Calculated properties

Co2ClF3 (space group C2/m)
functional: r2SCAN+U+rVV10
distance between the nearest cobalt and fluorine atoms: 2.03 Å
distance between the nearest cobalt and chlorine atoms: 2.41 Å